DFT results

| crystal | case | theory | remark | result |
|---|---|---|---|---|
| acetic acid adsorbed on β-Si3N4(0001) with 6.0 NH2 and 6.0 NH per nm² | coverage 0.67 per nm², intact | ωB97M-V//r²SCAN+rVV10 | not checked against measurements | energy of adsorption, negative when adsorption is favorable -0.67 eV |
| NMe3 adsorbed on amorphous SiO2 with 2.1 OSiMe3 and 2.1 OH per nm² | molecular adsorption, coverage 0.69 nm⁻² | HSE06-D3//r²SCAN+rVV10 | not checked against measurements; one small patch, and a learned potential made the glass; the surface is metastable, as it has a lower form | energy of adsorption, negative when adsorption is favorable -0.43 eV |
| BuSH adsorbed on hydroxylated monoclinic HfO2(-111), with 2.3 terminal OH and 2.3 bridging OH per nm² | coverage 0.76 per nm², intact | rev-vdW-DF2//r²SCAN+rVV10 | not checked against measurements | energy of adsorption, negative when adsorption is favorable -1.06 eV |
| Mo(NMe2)4 adsorbed on Si(100)-(2×1), with one H on each dimer atom | molecular adsorption, coverage 0.85 nm⁻² | RPBE-D3//r²SCAN+rVV10 | not checked against measurements; the gap nearly closes, so it's sensitive to the cell and method | energy of adsorption, negative when adsorption is favorable -0.69 eV |
| H2 adsorbed on Ru(0001) precovered with 1.3 cymene per nm² | 1.59 nm² cell, cymene: p-cymene | rev-vdW-DF2 | this method missed its lab check on clean surfaces; an adsorbed state may be short-lived | Ead (negative = bound) -0.42 eV |
| PhEt adsorbed on hydroxylated α-Al2O3(0001), with 15.3 bridging OH per nm² | molecular adsorption, coverage 0.73 nm⁻² | ωB97M-V//r²SCAN+rVV10 | not checked against measurements | energy of adsorption, negative when adsorption is favorable -0.75 eV |
| SiMe3(NHSiMe3) adsorbed on TiN(111), with a full layer of O in the places of the next N | molecular adsorption, coverage 0.68 nm⁻² | vdW-DF2 | not checked against measurements; an idealized termination; a bond of the surface opens | energy of adsorption, negative when adsorption is favorable -1.54 eV |
| EtOH adsorbed on bare rutile TiO2(110) | molecular adsorption, coverage 0.87 nm⁻² | RPBE-D3//r²SCAN+rVV10 | depends on the slab's thickness | energy of adsorption, negative when adsorption is favorable -1.19 eV |
| Mo(111) with adsorbed BH2N(CH3)2 | - | RPBE//rev-vdW-DF2 | the same calculation in rev-vdW-DF2 missed its lab check | Ead (negative = bound) -0.77 eV; E_f (vs. BH3(g), NH3(g), CH4(g), H2(g)) -0.05 eV |
| GaMe3 adsorbed on hydroxylated wurtzite ZnO(0001), with 5.6 bridging OH per nm² | coverage 0.92 per nm², intact | RPBE-D3//r²SCAN+rVV10 | not checked against measurements; the slab has an unscreened polarization field; at best metastable, as a reacted form is lower in r2SCAN+rVV10; a bond of the surface opens | energy of adsorption, negative when adsorption is favorable -1.56 eV |
| HCOOH adsorbed on the (111) face of rhodium already covered with 1.9 cyclopentadienyl ligands per square nanometer | supercell area of 1.57 nm² | rev-vdW-DF2 | this method missed its lab check on clean surfaces; an adsorbed state may be short-lived | Ead (negative = bound) -0.66 eV |